## orthorhombic Ag2CdSiS2Te2 (space group Fmm2)
DFT (PBEsol) results
Debye temperature from elastic constants: 189.8 K
average DOS within approximately ±0.4 eV of the Fermi level: 0.062 states/eV per atom

## orthorhombic CaAuCu (space group Imm2)
hybrid DFT (HSE06) results
Debye temperature from elastic constants: 212.4 K

## orthorhombic TaNi5 (space group Cmmm)
hybrid DFT (HSE06) results
Debye temperature from elastic constants: 416.1 K

## tetragonal Hf2CrIn (space group P4/mmm)
DFT (PBEsol) results
Debye temperature from elastic constants: 267.7 K

## tetragonal HfTiWSn (space group P4mm)
DFT (PBEsol) results
Debye temperature from elastic constants: 284.5 K

## monoclinic Lu6In3PN2 (space group C2/m)
DFT (PBEsol) results
Debye temperature from elastic constants: 280.1 K

## Mg4NiRh (space group Cmmm)
HISS results
Debye temperature from elastic constants: 423.0 K

## tetragonal V2In (space group I4/mmm)
DFT (PBEsol) results
Debye temperature from elastic constants: 454.3 K

## Zr3Pt3GeSi2 (space group Imm2)
PET-OMat-S (machine-learned potential) results
Debye temperature from elastic constants: 322.9 K

## ScGaAl2N4 (space group Pmm2)
vdW-DF2 results
Debye temperature from elastic constants: 673.1 K

## tetragonal KBiF4 (space group I41/amd)
HSE12s results
Debye temperature from elastic constants: 291.6 K

## monoclinic MgCd3S3Se (space group Pm)
DFT (PBEsol) results
Debye temperature from elastic constants: 221.0 K